Neutral V$_\text{C}$ (site 1 of 2) in graphite (carbon) in P6$_{3}$/mmc (48-atom cell, chemical potentials of the pure elements) was studied in SCC-DFTB+LJ (tight binding) (remark: doubtful: it includes the strain energy of another functional's geometry), where its formation enthalpy equals 8.33 eV.

Within PBEsol, neutral S$_\text{i}$ in monoclinic Pb$_{7}$S$_{2}$Te$_{5}$ in C2/m (42-atom cell, chemical potentials of the pure elements) is found to have a formation enthalpy of 0.98 eV.

Neutral V$_\text{Se}$ in sulvanite-type copper tantalum selenide in P$\bar{4}$3m (32-atom cell, chemical potentials of the pure elements) was studied in SevenNet-l3i5 (machine-learned potential), where its formation enthalpy equals 2.83 eV.

Neutral Nb$_\text{Ti}$ in orthorhombic NbTiSi$_{4}$ in Amm2 (30-atom cell, chemical potentials of the pure elements) was studied in r2SCAN+SOC (remark: doubtful: it includes the strain energy of another functional's geometry), where its formation enthalpy equals 0.56 eV.

A neutral Hf vacancy in monoclinic HfO2 in P21/c (24-atom cell, O-rich) was studied in PBE, where its formation enthalpy equals 5.78 eV.

Within PET-OMat-S (machine-learned potential), neutral V$_\text{Nb}$ in rhombohedral NbTaCN in R3m (28-atom cell, chemical potentials of the pure elements) is found to have a formation enthalpy of 2.04 eV.

Within MACE-MPA-0 (machine-learned potential), neutral V$_\text{O}$ (next to 2 Ir) in tetragonal IrBa$_{2}$O$_{4}$ in I4/mmm (35-atom cell, chemical potentials of the pure elements) is found to have a formation enthalpy of 2.76 eV.

Within PET-OMat-S (machine-learned potential), neutral As$_\text{In}$ (next to 1 As and 3 Sb) in trigonal AlIn$_{2}$AsSb$_{2}$ in P3m1 (biaxial ε$_{∥}$ = +2%, (0001) plane in the ordered lattice's basis, cell size 24 atoms, μ$_{i}$ at pure-element values) is found to have a formation enthalpy of 1.07 eV.

Within LDA, neutral V$_\text{Na}$ (site 3 of 4) in tetragonal Na$_{6}$AsPSe$_{8}$ in P$\bar{4}$ (32-atom cell, chemical potentials of the pure elements) (remark: doubtful: it includes the strain energy of another functional's geometry) is found to have a formation enthalpy of 2.65 eV.

Within SCAN, neutral V$_\text{Bi}$ in a sheet of BiSbSeTe$_{2}$ (35-atom cell, chemical potentials of the pure elements) (remark: doubtful: it includes the strain energy of another functional's geometry) is found to have a formation enthalpy of 2.74 eV.

Neutral V$_\text{S}$ in monoclinic PdSeS in P2$_{1}$/c (24-atom cell, chemical potentials of the pure elements) was studied in r2SCAN (remark: doubtful: it includes the strain energy of another functional's geometry), where its formation enthalpy equals 2.22 eV.

A neutral In vacancy in Cu2InGaO4 in Pmma (32-atom cell, from the pure elements) was studied in r2SCAN, where its formation enthalpy equals 6.10 eV.

Neutral V$_\text{Hf}$ (6-fold site) in tetragonal Hf$_{3}$Ge$_{2}$ in P4/mbm (in the germanium-rich limit, using a cell of 30 atoms) was studied in PBE (remark: doubtful: it includes the strain energy of another functional's geometry), where its formation enthalpy equals 1.83 eV.

Within LDA, neutral Sb$_\text{Ge}$ in rhombohedral GeSb$_{2}$Te$_{4}$ (GST-124) in R3m (28-atom cell, chemical potentials of the pure elements) is found to have a formation enthalpy of 0.31 eV.

Neutral V$_\text{O}$ (next to 1 Ti) in tetragonal ordered PbZr$_{0.5}$Ti$_{0.5}$O$_{3}$ in I4mm (30-atom cell, chemical potentials of the pure elements) was studied in PBE, where its formation enthalpy equals 5.10 eV.

Within LDA, neutral In$_\text{i}$ in rhombohedral InYSc$_{2}$O$_{6}$ in R3 (40-atom cell, chemical potentials of the pure elements) (remark: doubtful: it includes the strain energy of another functional's geometry) is found to have a formation enthalpy of 5.44 eV.

Neutral Se$_\text{Ge}$ (site 2 of 2) in triclinic ordered GeSb$_{2}$Se$_{0.5}$Te$_{3.5}$ in P1 (28-atom cell, chemical potentials of the pure elements) was studied in LDA (remark: doubtful: it includes the strain energy of another functional's geometry), where its formation enthalpy equals 0.72 eV.

Within PBEsol, neutral As$_\text{Ga}$ (next to 4 Sb) in trigonal Ga$_{2}$InAsSb$_{2}$ in P3m1 (24-atom cell, chemical potentials of the pure elements) (remark: doubtful) is found to have a formation enthalpy of 1.26 eV.

Neutral V$_\text{Hf}$ in ZrSi2-type hafnium disilicide (in the hafnium-rich limit, using a cell of 30 atoms) was studied in PET-MAD-S 1.6 (machine-learned potential), where its formation enthalpy equals 3.58 eV.

Neutral Bi$_\text{Ti}$ (6-fold site) in rhombohedral NaBiTi$_{2}$O$_{6}$ (BNT) in R3 (40-atom cell, chemical potentials of the pure elements) was studied in r2SCAN+D3(BJ) (remark: doubtful: it includes the strain energy of another functional's geometry), where its formation enthalpy equals 8.02 eV.

Within PBE, neutral V$_\text{Cd}$ (site 3 of 3) in rhombohedral ZnCd$_{5}$Se$_{6}$ in R3 (24-atom cell, chemical potentials of the pure elements) is found to have a formation enthalpy of 3.38 eV.

A neutral O vacancy in anatase TiO2 in I41/amd (30-atom cell, O-rich) was studied in PBEsol, where its formation enthalpy equals 5.04 eV.

Neutral V$_\text{O}$ (site 4 of 4) in tetragonal TaFeLaKO$_{6}$ in P4mm (30-atom cell, chemical potentials of the pure elements) was studied in r2SCAN (remark: not the ground state; doubtful: it includes the strain energy of another functional's geometry), where its formation enthalpy equals 4.18 eV.

Neutral V$_\text{Si}$ (site 3 of 5) in orthorhombic ordered Sn$_{0.125}$Si$_{0.875}$ in Pmm2 (in the silicon-rich limit, using a cell of 32 atoms) was studied in MACE-MPA-0 (machine-learned potential), where its formation enthalpy equals 2.61 eV.

Within AM05, neutral V$_\text{Ge}$ (next to 4 Ge) in tetragonal ordered Ge$_{0.75}$Si$_{0.25}$ in P$\bar{4}$m2 (in the germanium-rich limit, using a cell of 32 atoms) (remark: doubtful: it includes the strain energy of another functional's geometry) is found to have a formation enthalpy of 2.49 eV.

Within PBE, neutral Al$_\text{i}$ in rhombohedral ordered In$_{0.5}$Al$_{1.5}$O$_{3}$ in R$\bar{3}$ (30-atom cell, chemical potentials of the pure elements) (remark: doubtful: it includes the strain energy of another functional's geometry) is found to have a formation enthalpy of 3.29 eV.

Neutral Si$_\text{C}$ in tetragonal Si$_{2}$CGe in P$\bar{4}$m2 (32-atom cell, chemical potentials of the pure elements) was studied in SCAN (remark: doubtful: it includes the strain energy of another functional's geometry), where its formation enthalpy equals -0.50 eV.

Neutral V$_\text{Ge}$ (site 2 of 4) in orthorhombic ordered Ge$_{0.7}$Si$_{0.3}$ in Imm2 (in the silicon-rich limit, using a cell of 30 atoms) was studied in PBEsol (remark: doubtful), where its formation enthalpy equals 2.55 eV.

Neutral As$_\text{Nb}$ (next to 2 As and 4 P) in orthorhombic ordered NbAs$_{0.5}$P$_{0.5}$ in Imm2 (36-atom cell, chemical potentials of the pure elements) was studied in r2SCAN, where its formation enthalpy equals 4.11 eV.

Within LAK, neutral V$_\text{Cu}$ in tetragonal Cu$_{4}$KS$_{3}$ in P4/mmm (32-atom cell, chemical potentials of the pure elements) (remark: doubtful: it includes the strain energy of another functional's geometry) is found to have a formation enthalpy of 0.18 eV.

Within LAK, V_Cr^{0} in CrAuS2 in R-3m, rhombohedral (32-atom supercell, referenced to the pure elements) (remark: doubtful: it includes the strain energy of another functional's geometry) is found to have a formation enthalpy of 5.08 eV.

Within PBEsol, a neutral Si vacancy in GeSiO4 in Pc (24-atom cell, from the pure elements) is found to have a formation enthalpy of 15.01 eV.